Compound	Space group	System	Functional	Result
ordered Si<sub>0.5</sub>Ge<sub>0.5</sub>	#186	+1% (10-10) biaxial strain, out-of-plane dimension fixed	GFN1-xTB (tight binding)	E<sub>strained</sub> − E<sub>unstrained</sub> 2.521 meV atom⁻¹; mean biaxial stress (tension positive) 1.704 GPa
HfZrS<sub>3</sub>Se	#6	ε = +2% along [001], all other strain components zero	r²SCAN+D3(BJ)	E<sub>strained</sub> − E<sub>unstrained</sub> 3.940 meV atom⁻¹; uniaxial normal stress (compression negative) 2.664 GPa
GaAlNP	#160	+1% (0001) biaxial strain, out-of-plane dimension fixed	MACE-MPA-0 (machine-learned potential)	E<sub>strained</sub> − E<sub>unstrained</sub> 1.975 meV atom⁻¹; mean biaxial stress (tension positive) 1.950 GPa
Zn5S2Se2Te	R3m	+3% biaxial strain in the (10-10) plane, other dimensions held	DFT (PBEsol)	E<sub>strained</sub> − E<sub>unstrained</sub> 17.72 meV atom⁻¹; mean biaxial stress (tension positive) 3.996 GPa
Ca<sub>2</sub>Ge	#225	(001) in-plane biaxial strain of -1.5%	DFT (r2SCAN)	E<sub>strained</sub> − E<sub>unstrained</sub> 4.631 meV atom⁻¹; mean biaxial stress (tension positive) -1.516 GPa
SiP	C2/m	-1.5% uniaxial strain along [010]	PET-MAD-S 1.6+D3(BJ) (machine-learned potential)	E<sub>strained</sub> − E<sub>unstrained</sub> 2.155 meV atom⁻¹; uniaxial normal stress (compression negative) -2.369 GPa
InGaPAs	#25	ε_[001] = -3.6%, uniaxial	DFT (r2SCAN)	E<sub>strained</sub> − E<sub>unstrained</sub> 7.060 meV atom⁻¹; uniaxial normal stress (compression negative) -2.447 GPa
ordered GaTe<sub>0.5</sub>S<sub>0.5</sub>	#186	(0001) in-plane biaxial strain of +1.6%	MACE-MPA-0+D3(BJ) (machine-learned potential)	E<sub>strained</sub> − E<sub>unstrained</sub> 2.917 meV atom⁻¹; mean biaxial stress (tension positive) 1.131 GPa
GaAlP2	P-4m2	+1.5% uniaxial strain along [100]	PBEsol+D3(BJ)	E<sub>strained</sub> − E<sub>unstrained</sub> 1.738 meV atom⁻¹; uniaxial normal stress (compression negative) 1.877 GPa
Zr<sub>3</sub>N<sub>2</sub>	#166	ε_[1-100] = -1.2%, uniaxial	PET-MAD-S 1.6 (machine-learned potential)	E<sub>strained</sub> − E<sub>unstrained</sub> -0.570 meV atom⁻¹; uniaxial normal stress (compression negative) -0.879 GPa
Pb<sub>3</sub>Sn<sub>2</sub>S<sub>2</sub>Se<sub>3</sub>	#160	-1.5% (11-20) biaxial strain, out-of-plane dimension fixed	HISS+SOC	E<sub>strained</sub> − E<sub>unstrained</sub> 7.576 meV atom⁻¹; mean biaxial stress (tension positive) -0.182 GPa
Pb2SeTe	R-3m	-1.5% biaxial strain in the (0001) plane	CHGNet 0.3.0 (machine-learned potential)	E<sub>strained</sub> − E<sub>unstrained</sub> 0.780 meV atom⁻¹; mean biaxial stress (tension positive) -0.262 GPa
Ba<sub>3</sub>SrNb<sub>2</sub>O<sub>9</sub>	#164	(10-10) in-plane biaxial strain of -1.5%	r²SCAN+D3(BJ)+SOC	E<sub>strained</sub> − E<sub>unstrained</sub> 4.071 meV atom⁻¹; mean biaxial stress (tension positive) -2.853 GPa
Ba<sub>3</sub>Sb<sub>2</sub>O<sub>8</sub>	#166	+2.4% (0001) biaxial strain, out-of-plane dimension fixed	PBEsol+D3	E<sub>strained</sub> − E<sub>unstrained</sub> 9.161 meV atom⁻¹; mean biaxial stress (tension positive) 3.396 GPa
zincblende MgSe	#216	(001) in-plane biaxial strain of +0.8%	PET-OMat-S+D3(BJ) (machine-learned potential)	E<sub>strained</sub> − E<sub>unstrained</sub> 0.393 meV atom⁻¹; mean biaxial stress (tension positive) 0.300 GPa
Ca3MgO4	Cmmm	-0.8% uniaxial strain along [001]	MACE-MPA-0+D3(BJ) (machine-learned potential)	E<sub>strained</sub> − E<sub>unstrained</sub> 0.492 meV atom⁻¹; uniaxial normal stress (compression negative) -1.572 GPa